Task: estimate the BEEF-vdW on rev-vdW-DF2 geometries result for an ordered monolayer of the carboxylic acid C13H26O2 (R-COOH → RCOO* + ½ H2, R = dodecyl) on clean θ-TaN(0001) slab terminated in Ta (5.38 molecules per square nanometre, with 2 in the computational cell) (remark: not checked against measurements).
Answer: work function of the uncoated surface 5.25 eV

Q: What does PBE0-D3(BJ)/SMD//B3LYP-D4 give for NH₃-mediated hydrolytic B-O cleavage of BF₂-OSi(OH)₃ (a cluster representing borosilicate glass) in water (extra explicit waters: 3, etchant: 1 M, mechanism: associative) (remark: this method missed its lab check; no saddle was found, so a constrained structure stands in for it)?
A: The Gibbs energy of the third transition state relative to the separated reactants (B-O breaks, 25 °C) is 1.3 kJ/mol.

Q: What does rev-vdW-DF2 give for CH2C(C)CH adsorbed on Al-terminated D023-ZrAl3(110) (remark: this method missed its lab check)?
A: The formation energy (against CH4(g) and H2(g)) is 4.42 eV.

Task: estimate the optB88-vdW on rev-vdW-DF2 geometries result for an ordered monolayer of the phosphonic acid C6H7O3P (R-PO(OH)2 → RPO3H* + ½ H2, R = phenyl) on tetragonal W₂N of β-Mo₂N type, bare (001) surface (3.64 molecules per square nanometre, with 2 in the computational cell) (remark: this kind of calculation missed its lab check; such changes were mostly too negative; noisy by about 0.05 eV).
Answer: change in work function on coating -1.64 eV

Q: What does HISS give for Ge on C's site next to interstitial H in C (Fd-3m) (net spin 1 μB at charge 0 and 0 μB at charge -1, in a metastable form at charge 0) (remark: the pair isn't bound at some charges; such values missed their lab check)?
A: The emission width at 0 K (electron capture at charge 0) is 0.30 eV and the emission width at 0 K (hole capture at charge -1) is 0.26 eV.

Q: What does transition-state theory on HSE06-D3(BJ)//r2SCAN+rVV10 with a CCSD(T) cluster correction give for the reaction O-SiH2(NMe2)* + NH3 → O-SiH2(NH2)* + HNMe2 (co-reactant's ligand exchange; following O-H* + SiH2(NMe2)2 → O-SiH2(NMe2)* + HNMe2; the grafted Si is bonded to one O of the surface) on hydroxylated α-cristobalite SiO₂(101) (single silanols, 4.9 OH/nm²) (in-plane supercell area of 1.63 nm²) (remark: r2SCAN+rVV10 missed its lab check on barriers; a higher saddle may lie on the way)?
A: The log10 of the rate of crossing the barrier in s⁻¹ (from the gas at 1 Torr, per free site, 100 °C) is -4.3, the log10 of the rate of crossing the barrier in s⁻¹ (from the gas at 1 Torr, per free site, 200 °C) is -3.4, the log10 of the rate of crossing the barrier in s⁻¹ (from the gas at 1 Torr, per free site, 300 °C) is -2.7, the log10 of the rate of crossing the barrier in s⁻¹ (from the gas at 1 Torr, per free site, 400 °C) is -2.3, the log10 of the rate constant of crossing the barrier in s⁻¹ (from the adsorbed state, 100 °C) is -0.8 and the log10 of the rate constant of crossing the barrier in s⁻¹ (from the adsorbed state, 200 °C) is 1.6.

Task: estimate the RPBE//rev-vdW-DF2 result for adsorbed Mo(C₆H₆) on the Mo–Si-terminated t-MoSi₂(110) surface (t = tetragonal) (remark: the same calculation in rev-vdW-DF2 missed its lab check).
Answer: formation energy (against Mo(s), CH4(g) and H2(g)) 7.32 eV

Task: estimate the r2SCAN result for AlSb:Cd (F-43m, [Cd] = 1.1×10²¹ cm⁻³, 6.25% of the Al sublattice) (ordered array of neutral impurities with -43m local symmetry, at the pure host's r2SCAN+rVV10 lattice parameters) (remark: not checked against measurements).
Answer: mean nearest-neighbor distance of Cd 2.761 Å, displacement of Cd from the lattice site 0.00 Å and mean nearest-neighbor distance of the replaced atom in the undoped host 2.667 Å

Task: estimate the LAK on r2SCAN geometries result for a Ga atom (bonded to 5 O; 2.92 Å from the defect) at an O vacancy with one H 2.3 Å away (charge -1; as H on metal; the missing O was bonded to 1 In, 2 Ga and 1 Zn; the metals nearest to the vacant site are Ga at 1.6 Å, In at 1.7 Å, Ga at 2.5 Å, Zn at 2.6 Å and In at 3.7 Å) in amorphous In-Ga-Zn-O (In:Ga:Zn = 1:2:1) (remark: such values missed their lab check; a learned potential made the glass; metals trap two of the electrons, and in HSE06 such forms are almost never as stable as charge +1).
Answer: quadrupole coupling C_Q of ⁷¹Ga 11.2 MHz

Task: estimate the B2GP-PLYP-D3(BJ)//ωB97X-D3(BJ) result for the gas-phase ion-pair formation e⁻ + Hf(OMe)4(SMe2) → Hf(OMe)4⁻ + Me2S⁺ + e⁻ (remark: not checked against measurements).
Answer: thermochemical threshold energy at 0 K 9.83 eV

Q: What does r2SCAN+rVV10 give for (0001)-oriented wurtzite Al₀.₆₇Sc₀.₃₃N between short-circuited titanium-terminated TiN(111) electrodes (8 cation planes thick, ordered alloy with zigzag chains of the rarer cation, rock-salt TiN strained to fit the film, abrupt single-domain model, polarized from bottom to top, with one added H atom in the layer of cation plane 4 from the bottom, one per 55 Å², neutral cell, planes counted from the interface that the polarization points away from) (remark: not checked against measurements; the electrode is strained by up to 5.6%)?
A: The mean cation Bader charge in cation plane 1 is 2.14 e, the mean cation Bader charge in cation plane 2 is 2.22 e, the mean cation Bader charge in cation plane 3 is 2.23 e, the mean cation Bader charge in cation plane 4 is 2.23 e, the mean cation Bader charge in cation plane 5 is 2.22 e and the mean cation Bader charge in cation plane 6 is 2.22 e.

Q: What does r2SCAN give for interstitial O near the interface of amorphous Al2O3 on amorphous In3GaZn2O8 (2.9 Å into the amorphous Al2O3 from interface 2, bonded to 2 Al + 1 In at charge +2, bonded to 2 Al + 1 Zn at charge -2, Fermi level at the VBM of amorphous In3GaZn2O8, against O2 molecules) (remark: one site in one model; includes a wider rearrangement of the stack; not converged with the cell's size; its depth differs with its charge; not checked against measurements)?
A: The formation energy (charge -2) is 2.17 eV.